ordered Cd0.75Hg0.25TlCl in I-42m, (001) biaxial strain, ε = +1.2%; PET-OMat-S (machine-learned potential); wavenumber of the lowest-lying optical phonon at the Brillouin zone centre (negative if imaginary) -41.00 cm-1